DFT results

| crystal | system | method | remark | solute segregation energy, referenced to a substitutional site in bulk RhAl (negative values favour segregation) [eV] |
|---|---|---|---|---|
| substitutional Cl at the Rh site of the Σ5 (310)[001] symmetric tilt grain boundary in CsCl-type RhAl | most compressed Rh substitutional site, solute coverage 1/0.84 nm⁻² | DFT (r2SCAN) | not checked against measurements; the solute relaxes over 1 Å off that site | -1.10 |